Computed values

gamma-silver iodide (110) surface / r²SCAN+rVV10 / semilocal electron affinity: 4.38 eV / semilocal ionisation energy: 6.13 eV
Pb₃TiO₅ in P2₁ / DFT-r2SCAN / energy of formation: -1.94 eV per atom
Tb₂Pd₅Ge₂ (001) surface in P4/mmm / DFT-r2SCAN / work function: 3.16 eV
W3I7 in C2/c, (10-1) surface / DFT-r2SCAN / surface energy: 0.13 J/m²
Ca2FeAlO5 in Ima2 / DFT-HSE06 / computed least direct gap: 3.32 eV
Ba₄YCuW₂O₁₂ in P4/mmm / DFT-r2SCAN / volume: 14.4 Å³ per atom
Ag2CdO4 in I41/a / DFT-r2SCAN / volume: 12.4 Å³ per atom
In2Si2O7 in C2/m, reaction: release_O2 / the RPA on a reaction (on r²SCAN's orbitals) / energy to give off O2 by the RPA: 6.36 eV per molecule
CsGaP in C2/m / HSEsol / computed band gap: 0.92 eV
Ba2YBiO6 in R-3 / DFT-r2SCAN / computed least direct gap: 2.75 eV
BaZn₂O₃ in Cmc2₁ / G0W0 with the Bethe-Salpeter equation (from r²SCAN) / computed optical gap by G0W0 and the Bethe-Salpeter equation: 3.73 eV / energy of the lowest direct exciton by G0W0 and the Bethe-Salpeter equation: 3.73 eV / computed binding energy of the exciton that the optical gap counts: 0.25 eV
Rh₂BiSb in P6̄m2 / r²SCAN+rVV10 / volume: 19.8 Å³ per atom
Ge₃TeSe₂ in Cmc2₁ / HSE06+D3 / energy of formation: -0.19 eV per atom
W₃₁Rh in Fm3̄m / DFT-r2SCAN / shear modulus: 153 GPa / Young's modulus: 396 GPa
tetragonal PbVO₃ / r²SCAN+U / energy of a vacancy of O in a face: 4.23 eV
Mg8Hg16Cd7ZnS32 in I-42m / HSEsol / volume: 24.0 Å³ per atom